Computed values

With rev-vdW-DF2, we obtain for the reaction CH* + O* → OH* + C* on Mo(321) a breaking C-H bond distance at the TS of 1.47 Å, a H–O distance in the transition state, forming bond of 1.20 Å, a modulus of the imaginary harmonic frequency of the transition structure on a rigid slab of 1461 1/cm, a net Bader charge on the adsorbate in the activated complex of -1.80 e and a ZPE correction to Ea,fwd of -0.10 eV.
Calculations on the reaction CH2N* → HCN* + H* on Ru(10-11) with rev-vdW-DF2 yield a breaking C-H bond distance at the TS of 1.54 Å, a modulus of the imaginary harmonic frequency of the transition structure on a rigid slab of 783 1/cm, a net Bader charge on the adsorbate in the activated complex of -0.79 e and a ZPE correction to Ea,fwd of -0.17 eV.
With rev-vdW-DF2, we obtain for CCHO* + O* → CCO* + OH* on Ir(211) a breaking C-H bond distance at the TS of 1.41 Å, a H–O distance in the transition state, forming bond of 1.22 Å, a modulus of the imaginary harmonic frequency of the transition structure on a rigid slab of 1426 1/cm, a net Bader charge on the adsorbate in the activated complex of -0.94 e and a ZPE correction to Ea,fwd of -0.16 eV.
With rev-vdW-DF2, we obtain for the reaction TiCpCl3* → Ti(cyclo[CCHCHCHCH])Cl3* + H* on Si-terminated C49-TiSi2(021) (axes a < c < b) (remark: further bonds break past the saddle) a breaking C-H bond distance at the TS of 1.34 Å, a modulus of the imaginary harmonic frequency of the transition structure on a rigid slab of 192 1/cm, a net Bader charge on the adsorbate in the activated complex of -1.23 e and a ZPE correction to Ea,fwd of -0.14 eV.
Calculations on C2H5* → CH3CH* + H* on Co/Si-terminated CoSi2(110) with rev-vdW-DF2 yield a breaking C-H bond distance at the TS of 1.71 Å, a modulus of the imaginary harmonic frequency of the transition structure on a rigid slab of 453 1/cm, a net Bader charge on the adsorbate in the activated complex of -1.00 e and a ZPE correction to Ea,fwd of -0.14 eV.
Calculations on C2H2* + O* → CHC* + OH* on Rh(111) with rev-vdW-DF2 yield a breaking C-H bond distance at the TS of 1.44 Å, a H–O distance in the transition state, forming bond of 1.22 Å, a modulus of the imaginary harmonic frequency of the transition structure on a rigid slab of 1614 1/cm, a net Bader charge on the adsorbate in the activated complex of -1.00 e and a ZPE correction to Ea,fwd of -0.18 eV.
Calculations on CH3C(CH2)OH* → CH2C(CH2)OH* + H* on Ni(111) with rev-vdW-DF2 yield a breaking C-H bond distance at the TS of 1.49 Å, a modulus of the imaginary harmonic frequency of the transition structure on a rigid slab of 929 1/cm, a net Bader charge on the adsorbate in the activated complex of -0.26 e and a ZPE correction to Ea,fwd of -0.16 eV.